Simulation summary

Bi3Cr3O11 (Pn-3) was studied in r2SCAN+U, where its D_calc equals 8.27 g/cm³, its signed distance to the hull of all other phases (positive above) equals 74 meV/atom and its density of states at the Fermi energy equals 0.25 per eV per atom.
Within r2SCAN+U, Cr2OsO6 (P4_2/mnm) is found to have a D_calc of 7.10 g/cm³.